First-principles data

a Si dangling bond (backed by three O) with added H near the interface of SiO2 on Si(001) (model 3) (at a depth of 3.6 Å in amorphous SiO₂ from interface 2) was studied in HISS (remark: one site in one model; shallow levels aren't counted; a lower structure may be missing), where its stable charge state throughout the Si band gap equals 0.00 e.
an N dangling bond bonded to two Si, close to the interface of Si₄O₅N₂ on (001) Si (at a depth of 3.7 Å in amorphous Si₄O₅N₂ from interface 2) was studied in r2SCAN (remark: one site in one model; shallow levels aren't counted), where its stable charge state throughout the Si band gap equals -1 e.